{"formula": "InAsS3Se", "sg": "P1", "xc": "LDA", "heat of formation [eV/atom]": -0.25}
{"formula": "dhcp palladium", "sg": "#194", "case": "ε_[11-20] = -0.8%, uniaxial", "xc": "HSE12s", "wavenumber of the lowest-lying optical phonon at the Brillouin zone centre (negative if imaginary) [1/cm]": 32.16}